crystal, space group, case, functional, remark, result
BaCaNb2O6, No. 123, -, SevenNet-0 (machine-learned potential), -, V/N 13.8 Å³ per atom
CaCu2Sn2, No. 129, -, HSEsol+SOC, -, average DOS within approximately ±0.2 eV of the Fermi level 0.337 states/eV per atom
Gd3Pd3AlGa2, No. 38, -, GGA-PBEsol, -, V/N 19.5 Å³ per atom
Sc4TiMnPt6, No. 164, in the Sc4TiMnNi6 lattice, r²SCAN, -, net magnetic moment μ 0.27 μB/atom
SiSn, P3m1, -2.25% biaxial strain in the (0001) plane, GGA-PBEsol, -, strain-induced change in total energy 13.01 meV per atom; half-trace of the in-plane stress tensor (compression negative) -3.533 GPa
V5Ru2Fe, I4/mmm, +1% uniaxial strain along [001], r²SCAN, -, V/N 12.8 Å³ per atom
Cu2CdSiSe4, I-42m, -, PET-MAD-S 1.6+D3(BJ) (machine-learned potential), -, E_f -0.46 eV atom⁻¹
VRu3, No. 44, -, GGA-PBEsol, -, average DOS within approximately ±0.2 eV of the Fermi level 0.799 states/eV per atom; average electron speed at the Fermi level 4.061 10⁵ m/s
Li3AgAl4O8, No. 166, -, HSE, -, E_f -2.44 eV atom⁻¹
LiAgC2, No. 187, -3% equibiaxial strain in (0001), HSE, -, calculated min. direct gap 3.254 eV; hole effective mass (harmonic mean over directions) 1.167 mₑ; strain-induced change in total energy 6.043 meV per atom; half-trace of the in-plane stress tensor (compression negative) -1.878 GPa
MoSeTe, No. 6, -, optB88-vdW, -, average DOS within approximately ±0.4 eV of the Fermi level 0.333 states/eV per atom
CaMnPH, No. 186, -, SevenNet-l3i5 (machine-learned potential), not the ground state, E_f -0.60 eV atom⁻¹